Computed values

Compound	Symmetry	System	Functional	Remark	Result
Ti3AsSe3	#176	(11-20)-oriented surface, 9.8-Å-thick slab	DFT-LDA	-	work function 4.55 eV
MgHgS2	#8	(010)-oriented surface, 9.4-Å-thick slab	DFT-LDA	doubtful: it includes the strain energy of another functional's geometry	E_surf 0.52 J m⁻²
CrPdAs	#62	(001)-oriented surface, 7.5-Å-thick slab	r2SCAN meta-GGA	-	work function 4.51 eV
CoNiCuSi	#216	neutral Si-on-Ni antisite defect, 32-atom supercell, referenced to the pure elements	HSE06 hybrid DFT	doubtful: it includes the strain energy of another functional's geometry	ΔEf 1.51 eV
MnZn2O3	#9	-	HLE16	-	highest spin magnetic moment among all atomic sites 4.588 μ_B
Zr3V3C	#227	-	GAM	-	density of states N(E) averaged over approximately EF ± 0.4 eV 1.441 states/eV per atom
Fe2Co3Ni2	#12	(100)-oriented surface, 7.7-Å-thick slab	DFT (PBEsol)	-	density of states N(E) averaged over approximately EF ± 0.2 eV 0.997 states/eV per atom; spin polarization P close to the Fermi level -66.55 %; highest spin magnetic moment among all atomic sites 2.981 μ_B
NbMo2Se4Te2	-	Cr incorporated on the Mo sublattice (next to 6 Se) in a sheet, 1 out of 6	DFT (PBEsol)	doubtful: the cells may differ in a second way, such as a distortion that only some of them made, so their differences needn't come from the stated change	work function 5.09 eV
Ag4C4N4TeS3	#6	-	DFT (PBEsol)	-	volume 21.2 Å³/atom
HfTiZr6Pd4	I4mm	-	DFT (PBEsol)	-	volume 18.9 Å³/atom
In6Ga2Bi	#12	(010)-oriented surface, 7.0-Å-thick slab	DFT (PBEsol)	-	mean distance to the closest neighbouring atom 3.043 Å; separation of the film's two opposite outermost atomic planes 4.979 Å; minimum distance between any two atoms 2.888 Å
alpha-ditantalum carbide	-	Cr incorporated on the Ta sublattice, 1 out of 18	PET-OMat-S (machine-learned potential)	-	substitutional energy 1.32 eV
HfCo8	#139	-	r2SCAN meta-GGA	-	density of states N(E) averaged over approximately EF ± 0.4 eV 0.815 states/eV per atom; spin polarization P close to the Fermi level -68.56 %; highest spin magnetic moment among all atomic sites 1.782 μ_B
VPd2Au	#160	(11-20)-oriented surface, 6.9-Å-thick slab	DFT (PBEsol)	-	work function 4.68 eV
Be2CuGaTe4	I-42m	Sb substituting for Te, 1 in 16	r2SCAN meta-GGA	-	substitutional energy 1.22 eV
Cd4ZnSe3STe	#5	-	r2SCAN meta-GGA	-	average distance from Se to its 4 nearest neighbors 2.628 Å